When AsO2 (Pnma) is calculated with r2SCAN+rVV10, the lowest optical vibration at Γ is 48 cm⁻¹, the highest vibration at Γ, with the longitudinal shift is 967 cm⁻¹ and the static permittivity across the layers is 5.64.